NbC in P-6m2 was studied in SevenNet-l3i5 (machine-learned potential), where its G_VRH equals 137.3 GPa, its VRH-averaged elastic modulus E equals 357.8 GPa, its elastic constant C11 equals 453.4 GPa, its elastic constant C12 equals 198.0 GPa, its elastic constant C13 equals 181.6 GPa and its elastic constant C33 equals 744.7 GPa. Measurements on NbC (Fm-3m) find a shear modulus of 167 GPa (average shear modulus) and a Young's modulus of 580 GPa.
Within PET-OMat-S (machine-learned potential), tetragonal Pd3NiCu2 in P4/mmm is found to have a G_VRH of 36.41 GPa, a VRH-averaged elastic modulus E of 101.4 GPa, an elastic constant C11 of 163.4 GPa, an elastic constant C12 of 157.6 GPa, an elastic constant C13 of 153.3 GPa and an elastic constant C33 of 169.3 GPa.
Within PET-OMat-S (machine-learned potential), orthorhombic Ir3WO8 in Immm is found to have a G_VRH of 94.23 GPa, a VRH-averaged elastic modulus E of 251.6 GPa, a highest phonon frequency at q = 0 for the cell used in the calculation of 816.8 cm-1, a Poisson's ratio (Hill) of 0.335, a longitudinal sound speed in the polycrystalline material of 5.895 km/s and a shear sound speed (polycrystalline) of 2.936 km/s.
monoclinic KLiCd3O4 in Cm was studied in SevenNet-0 (machine-learned potential), where its G_VRH equals 24.26 GPa, its VRH-averaged elastic modulus E equals 64.18 GPa and its Poisson's ratio (Hill) equals 0.323.
tetragonal Ta4Ir in I4/m was studied in PET-MAD-S 1.6 (machine-learned potential), where its G_VRH equals 53.75 GPa, its VRH-averaged elastic modulus E equals 145.8 GPa, its elastic constant C11 equals 239.3 GPa, its elastic constant C12 equals 116.5 GPa, its elastic constant C13 equals 149.2 GPa and its elastic constant C33 equals 206.6 GPa.
Within SevenNet-0 (machine-learned potential), tetragonal Co5NiIn2 in I4/mmm is found to have a G_VRH of 45.18 GPa, a VRH-averaged elastic modulus E of 122.5 GPa, a highest phonon frequency at q = 0 for the cell used in the calculation of 249.1 cm-1, a Poisson's ratio (Hill) of 0.356, a longitudinal sound speed in the polycrystalline material of 4.686 km/s and a shear sound speed (polycrystalline) of 2.215 km/s.
hexagonal Ni7Ge in P-6m2 was studied in PET-OMat-S (machine-learned potential), where its G_VRH equals 64.14 GPa, its VRH-averaged elastic modulus E equals 173.0 GPa, its elastic constant C11 equals 289.8 GPa, its elastic constant C12 equals 158.1 GPa, its elastic constant C13 equals 122.1 GPa and its elastic constant C33 equals 329.8 GPa.
orthorhombic Bi2AlGaO6 in Pcc2 was studied in SevenNet-0 (machine-learned potential), where its G_VRH equals 37.81 GPa, its VRH-averaged elastic modulus E equals 98.07 GPa, its highest phonon frequency at q = 0 for the cell used in the calculation equals 721.0 cm-1, its energy of mixing ΔE_mix (reference states: BiGaO3 and BiAlO3, both in space group Pcca) equals 4.691 meV per atom, its Poisson's ratio (Hill) equals 0.297 and its longitudinal sound speed in the polycrystalline material equals 4.279 km/s.
Cu2CdGeSeS3 in Cm was studied in MACE-MPA-0 (machine-learned potential), where its G_VRH equals 23.22 GPa, its VRH-averaged elastic modulus E equals 61.92 GPa, its highest phonon frequency at q = 0 for the cell used in the calculation equals 320.8 cm-1, its energy of mixing ΔE_mix (reference states: Cu2CdGeSe4 and Cu2CdGeS4, both in space group I-42m) equals 2.406 meV per atom, its Poisson's ratio (Hill) equals 0.333 and its longitudinal sound speed in the polycrystalline material equals 4.411 km/s.
Within PBEsol, tetragonal CsNa2TaS4 in I-42m is found to have a G_VRH of 8.32 GPa, a VRH-averaged elastic modulus E of 22.19 GPa, an elastic constant C11 of 45.09 GPa, an elastic constant C12 of 18.84 GPa and an elastic constant C13 of 12.67 GPa.
B1 YBi was studied in PBEsol, where its G_VRH equals 34.18 GPa, its VRH-averaged elastic modulus E equals 86.07 GPa, its elastic constant C11 equals 146.7 GPa, its elastic constant C12 equals 15.97 GPa, its elastic constant C44 equals 21.46 GPa and its Poisson's ratio (Hill) equals 0.259.
Within MACE-MPA-0 (machine-learned potential), monoclinic Ca3Y3P3TeS2 in Cm is found to have a G_VRH of 42.34 GPa, a VRH-averaged elastic modulus E of 103.3 GPa, a highest phonon frequency at q = 0 for the cell used in the calculation of 278.7 cm-1, an energy of mixing ΔE_mix (reference states: CaYPTe and CaYPS, both in space group R3m) of 22.32 meV per atom, a Poisson's ratio (Hill) of 0.220 and a longitudinal sound speed in the polycrystalline material of 5.601 km/s.
Within SevenNet-0 (machine-learned potential), AuAg4Zn4 in I4/mmm is found to have a G_VRH of 7.72 GPa, a VRH-averaged elastic modulus E of 22.52 GPa, an elastic constant C11 of 105.0 GPa, an elastic constant C12 of 86.47 GPa, an elastic constant C13 of 84.33 GPa and an elastic constant C33 of 90.19 GPa.
hexagonal FeAl6Ge2 in P-62m was studied in PET-OMat-S (machine-learned potential), where its G_VRH equals 21.53 GPa, its VRH-averaged elastic modulus E equals 59.22 GPa, its elastic constant C11 equals 122.0 GPa, its elastic constant C12 equals 86.19 GPa, its elastic constant C13 equals 47.96 GPa and its elastic constant C33 equals 113.0 GPa.
orthorhombic Mn4Ga4AlIn3 in Imm2 was studied in r2SCAN (remark: not the ground state; doubtful), where its G_VRH equals 38.84 GPa, its VRH-averaged elastic modulus E equals 96.13 GPa, its highest phonon frequency at q = 0 for the cell used in the calculation equals 327.0 cm-1, its energy of mixing ΔE_mix (reference states: MnGaAl and MnGaIn, both in space group Amm2) equals 5.928 meV per atom, its Poisson's ratio (Hill) equals 0.237 and its longitudinal sound speed in the polycrystalline material equals 4.192 km/s.
Within EAM (force field), rhombohedral CoPd2Ni4 in R3m is found to have a G_VRH of 57.78 GPa, a VRH-averaged elastic modulus E of 154.0 GPa, an elastic constant C11 of 247.7 GPa, an elastic constant C12 of 114.0 GPa, an elastic constant C13 of 97.39 GPa and an elastic constant C33 of 270.1 GPa.